First-principles data

RbGeFBr2 (P21/m), neutral Br vacancy, 40-atom cell
functional: HSE06
mean outward shift of the defect site's first shell of neighbours: -0.359 Å
largest shift of a host atom: 0.397 Å

thallium mercury selenide (Tl₂HgSe₂) (P2₁/c), neutral Se-on-Hg antisite, 30-atom cell
functional: r2SCAN
mean outward shift of the defect site's first shell of neighbours: 0.109 Å
largest shift of a host atom: 0.208 Å

W₂V₂S₅Te₃ (P3m1), neutral W vacancy defect (next to 6 Te), 36-atom cell
functional: rVV10
mean outward shift of the defect site's first shell of neighbours: -0.071 Å
largest shift of a host atom: 0.097 Å

Ta₄W₃Mo intermetallic (Pmmm), neutral Ta vacancy defect (next to 8 W), 32-atom cell
functional: r2SCAN
mean outward shift of the defect site's first shell of neighbours: -0.075 Å
largest shift of a host atom: 0.081 Å